Calculated properties

## TiAu₂ (I4/mmm, tetragonal)
r²SCAN+D3(BJ)-ATM results
density of states within about 0.2 eV of the Fermi level: 0.449 states/eV per atom
mean Fermi velocity: 3.352 10⁵ m/s
spin polarisation near the Fermi level: 44.38 %
largest spin moment on one atom: 0.477 μB

## La₃Ag₂Al₄, slab cut parallel to the (001) plane, approximately 8 Å thick, indexed in the ordered unit cell, with In on the outermost Al sites
GAM results
density of states within about 0.2 eV of the Fermi level: 0.781 states/eV per atom

## ErPdAsP (100) (P4/nmm, tetragonal), 3.9 Å slab
GAM results
remark: doubtful
density of states within about 0.2 eV of the Fermi level: 3.495 states/eV per atom

## Sc₄PS₄ (I4/m, tetragonal)
HSE06 results
density of states within about 0.2 eV of the Fermi level: 0.236 states/eV per atom